Calculated properties

α-cristobalite SiO2(101) with 2.4 OSiMe3 and 2.4 OH per nm², gain peak (mostly the umbrella of CH3 bonded to Si) in the infrared difference spectrum (after less before, reacting groups only, field normal to the surface, 20 cm-1 line width) of the step O-H* + SiMe3(NMe2) → O-SiMe3* + HNMe2, 1.6 nm² cell by r2SCAN+rVV10 (remark: such values missed their lab check in r2SCAN+rVV10; one of several forms of this termination; the product may have lower forms) -> harmonic wavenumber 1263 cm-1
excess oxygen atom in a-W50Si20N30, single-cell value, strongest binding site, W neighbor distances 2.04/2.05/2.07/2.18 Å, w/o ZPE by PBEsol on rescaled r2SCAN geometries (remark: not checked against measurements; a learned potential made the glass) -> solution energy at the most stable site (per atom, from triplet O2 gas) -3.64 eV
a-In–Ga–Zn–O with cation ratio In:Ga:Zn = 1:4:1, O atom (bonded to 2 In, 1 Ga and 1 Zn at 1.85 to 2.15 Å), pristine structure from quench run 3 by HSE06 on r2SCAN geometries (remark: such values missed their lab check; a learned potential made the glass) -> quadrupole coupling C_Q of ¹⁷O -1.80 MHz
the reaction C2H4* → CH2CH* + H* on Hf/N-terminated HfN(100) by harmonic transition-state theory on rev-vdW-DF2 (remark: this method missed its lab check on barriers) -> log10 of the forward rate constant in s⁻¹ (200 °C) 4.0, log10 of the forward rate constant in s⁻¹ (300 °C) 5.6, log10 of the forward rate constant in s⁻¹ (400 °C) 6.7, log10 of the backward rate constant in s⁻¹ (300 °C, per site at unit coverages) 6.9, log10 of the reaction probability per collision from the gas (300 °C) -2.1
a bilayer of GaSe-type GaInSe2 (Se-In-Ga-Se from the bottom) on ZrSe2 in AbC BccB stacking, sites lettered from the bottom, anions in capitals, strained to a common lattice by HSE06-D3(BJ) on r2SCAN+rVV10 geometries (remark: not checked against measurements; sensitive to the layer spacing, which this method didn't relax) -> energy relative to AbC AbbA stacking 23.12 meV per unit cell
sinoite (Si2N2O), P_Si-P_Si complex, charge -1, spin 1/2, about C1 symmetry, nucleus: Si with 1 O at 1.63 Å and 3 N at 1.70 to 1.74 Å, 3.8 Å from the atom with the most spin by hybrid DFT (HSE06) (remark: this charge is never the stable one) -> net spin on the atom (in its Voronoi cell) 0.001 electrons, net p spin on the atom (in its PAW sphere) 0.001 electrons
RuSi (Pm-3m, no. 221), Li impurity, chemical potentials bounded by the elemental phases or spontaneous vacancy formation, competing compounds not considered by RPBE on r2SCAN geometries (remark: the same calculation in r2SCAN missed its lab check; may not be converged with the cell's size; this route is in doubt) -> equilibrium activation energy of diffusion by Si vacancies, from its most stable site (Ru-rich) 2.41 eV, equilibrium activation energy of diffusion by Si vacancies, from its most stable site (Si-rich) 2.88 eV
the reaction Rh(Me-amd)(CO)* → Rh(Me-amd)* + CO* on Si-terminated MnP-type RhSi(011) (axes b < a < c) precovered with 15.2 Si per nm², 1.58 nm² cell, Me-amd: N,N'-dimethylacetamidinate by r2SCAN+rVV10//rev-vdW-DF2 (remark: the same calculation in rev-vdW-DF2 missed its lab check on clean surfaces' barriers; the surface itself rearranges; the barrier may be far too high, as the path may not begin at the reactant's lowest pose) -> reverse activation barrier from the separately adsorbed products 0.49 eV
amorphous In-Ga mixed oxide with a molar In-to-Ga ratio of 2:1, Ga atom (bonded to 4 O; 2.44 Å from the defect) at an O vacancy (charge +2; the missing O was bonded to 2 In and 1 Ga; nearest metals In at 2.0 Å, In at 2.1 Å, Ga at 2.4 Å, In at 2.9 Å and Ga at 3.4 Å) by HSE06 on r2SCAN geometries (remark: such values missed their lab check; a learned potential made the glass; includes a lasting rearrangement of the glass) -> quadrupole coupling C_Q of ⁷¹Ga 18.1 MHz
clean Ti(0001) surface, N atom (in C6H12NSi2; bonded to 2 Si, and to 3 Ti of the surface) of reacted SiMe3(NHSiMe3) (split into C6H12NSi2 (on Ti) and 7 × H (on Ti)), coverage 0.84 × 10¹⁴ cm⁻² by r2SCAN on r2SCAN+rVV10 geometries (remark: other products may be lower) -> Bader charge of N (ground state) -2.14 e, Bader charge of N (with the core hole, counting its charge) -1.69 e, adsorbate's gain of Bader electrons with the core hole (which overstates the charge transfer) 0.66
Br-terminated Si(100)-(2×1) (one Br per dimer atom), Ga atom (in C2H6Ga; bonded to 2 C, and to Br of the surface) of reacted GaMe3 (split into C2H6BrGa (with Br from the slab, with no bond to the surface) and CH3 (on Si)), coverage 0.85 × 10¹⁴ cm⁻² by r2SCAN ΔSCF on r2SCAN+rVV10 geometries (remark: its lab check passed, but had no case like this; its calibration, in a metal, may not carry over; other products may be lower) -> core-level Ga 2p3/2 binding energy (from the vacuum level of the adsorbate-free surface, calibrated to one measured line) 1123.01 eV
NiSi2 (Fm-3m, no. 225), vacancy-mediated migration of Be, substitutional on the Si site, paired with V_Si by DFT (r2SCAN) (remark: not checked against measurements) -> solute-vacancy binding energy (positive if they attract) -0.13 eV
cubic Y2O3 (Ia-3), Ge on Y's site next to Si on Y's site, in its lowest form at each charge by DFT (r2SCAN) (remark: its two charges lie on unlike sites or axes; not checked against measurements) -> transition level above valence band (+2/0) 2.56 eV, pressure coefficient of the transition level's height above the valence band (+2/0) 44 meV/GPa, pressure coefficient of the transition level's depth below the conduction band (+2/0) -17 meV/GPa
2H-AlN, Si_Al-Y_Al complex, charge -1, atom: Si with 4 N at 1.80 to 2.26 Å and 1 Al at 2.57 Å, part of the defect by PBEsol ΔSCF on r2SCAN geometries (remark: such values missed their lab check; the frozen core may make Si's shifts 10 to 20% too large) -> core-level Si 2p binding-energy shift (relative to Si on Al's site at charge +1) -2.52 eV
fluorinated monoclinic HfO2(-111), with 18.3 F per nm², ligand transfer F* + SiH4 → H* + SiH3F, which hands H to a top Hf atom (originally bonded to 5 F and 3 O), 1.31 nm² cell by transition-state theory on ωB97M-V//r2SCAN+rVV10 (remark: r2SCAN+rVV10 missed its lab check on barriers; the products lie above the transition state; the starting site has a lower form; the surface is metastable, as it has a lower form) -> log10 of the rate of crossing the barrier in s⁻¹ (from the gas at 1 Torr, per free site, 150 °C) -8.9, log10 of the rate of crossing the barrier in s⁻¹ (from the gas at 1 Torr, per free site, 250 °C) -6.8, log10 of the rate of crossing the barrier in s⁻¹ (from the gas at 1 Torr, per free site, 350 °C) -5.3, log10 of the rate constant of crossing the barrier in s⁻¹ (from the adsorbed state, 150 °C) -2.6, log10 of the rate constant of crossing the barrier in s⁻¹ (from the adsorbed state, 250 °C) 0.0, log10 of the rate constant of crossing the barrier in s⁻¹ (from the adsorbed state, 350 °C) 1.7
ZrC (Fm-3m, no. 225), vacancy-mediated migration of Ir, substitutional on the C site, paired with a C vacancy, chemical potentials limited by the elemental phases or spontaneous vacancy formation, competing compounds neglected by optB86b-vdW on r2SCAN geometries (remark: the same calculation in r2SCAN missed its lab check; diffusion in real samples may be far faster) -> activation energy of diffusion with equilibrium vacancies (Zr-rich) 2.35 eV, activation energy of diffusion with equilibrium vacancies (C-rich) 3.54 eV
InAs (F-43m) at 6.25% Hg occupancy of the In site (1.1×10²¹ Hg atoms per cm³), regular array of uncharged dopant atoms, r2SCAN+rVV10-optimized cell of the undoped host, spin-orbit effects omitted by TASK on r2SCAN geometries (remark: the same calculation in HSE06 missed its lab check) -> theoretical change in the band gap on doping (between the host-like band edges) -0.132 eV
amorphous In2O3, O atom (bonded to 4 In; 3.40 Å from the defect) at an O vacancy (charge +2; the missing O was bonded to 4 In; nearest metals In at 2.5 Å, In at 2.5 Å, In at 2.5 Å, In at 2.7 Å and In at 3.5 Å) by HSE06 on r2SCAN geometries (remark: such values missed their lab check; a learned potential made the glass) -> quadrupole coupling C_Q of ¹⁷O -0.79 MHz
gaseous CFBr2I, name: dibromofluoroiodomethane by binary-encounter-Bethe (BEB) theory on G0W0 levels//ωB97X-D3(BJ) (remark: not checked against measurements) -> electron energy at the peak of the ionization cross section 66 eV
amorphous In-Ga-Zn oxide (In:Ga:Zn = 10:1:1), hydroxyl's O at interstitial H (charge -1; with two electrons trapped on metals) by HSE06 ΔSCF on r2SCAN geometries (remark: a learned potential made the glass; without the cell's charged background, about 0.2 eV higher per unit of positive charge; most sites may ionize in a larger cell; some sites aren't minima in HSE06; most sites include a lasting rearrangement of the glass; most sites are probably less stable than at charge +1) -> core-level O 1s binding-energy shift (relative to its element's mean in the defect-free film, mean over 30 sites) 1.27 eV, core-level O 1s binding-energy shift (relative to its element's mean in the defect-free film, lowest of 30 sites) 0.40 eV, core-level O 1s binding-energy shift (relative to its element's mean in the defect-free film, highest of 30 sites) 2.19 eV, core-level O 1s binding-energy shift (relative to its element's mean in the defect-free film, mean over the 7 sites where it's bonded to 2 In) 1.00 eV, core-level O 1s binding-energy shift (relative to its element's mean in the defect-free film, mean over the 3 sites where it's bonded to 2 In and 1 Ga) 0.96 eV, core-level O 1s binding-energy shift (relative to its element's mean in the defect-free film, mean over the 8 sites where it's bonded to 2 In and 1 Zn) 1.34 eV
bilayer of GaSe-type GaInSe2 (Se-Ga-In-Se from the bottom) in AbbA BccB stacking, stacking listed bottom to top, anions in uppercase by DFT (LDA) (remark: not checked against measurements) -> interlayer spacing between the facing atomic planes 2.963 Å, electrostatic potential step (vacuum above minus below) -477.7 mV, interlayer shear mode of rigid layers 14.5 cm-1, interlayer breathing mode of rigid layers 24.8 cm-1
MgO (Fm-3m), Na on Mg's site next to a vacancy of Mg, charge +1, spin 2, about C2v symmetry, nucleus: Na with 6 O at 2.21 to 2.25 Å, part of the defect, 2.25 Å from the atom with the most spin by r2SCAN on HSE06 geometries -> quadrupole coupling eQVzz/h of ²³Na -1.59 MHz, net spin on the atom (in its Voronoi cell) -0.004 electrons
diamond (C), Os_C, charge +1, spin 1/2, about D2d symmetry, nucleus: C with 4 C at 1.51 to 1.56 Å, 2.59 Å from the atom with the most spin, mean of 8 alike by hybrid DFT (HSE06) -> principal ¹³C hyperfine value (smallest in size) 6.92 MHz, principal ¹³C hyperfine value (middle in size) 7.15 MHz, principal ¹³C hyperfine value (largest in size) 11.7 MHz, core-polarization part of the isotropic ¹³C hyperfine coupling -0.76 MHz
hexagonal La2O3 (P-3m1), vanadium (V, which isn't a vacancy) on La's site, charge +2, atom: O with 1 V at 1.74 Å and 3 La at 2.48 Å, 1.7 Å from the defect by r2SCAN ΔSCF (remark: such values missed their lab check) -> core-level O 1s binding-energy shift (relative to the same site in the perfect crystal) 2.17 eV, core-level O 1s binding-energy shift (relative to the mean over O's sites in the perfect crystal) 2.30 eV, initial-state part of the O 1s shift (relative to the same site in the perfect crystal) 2.17 eV, final-state (screening) part of the O 1s shift (relative to the same site in the perfect crystal) 0.00 eV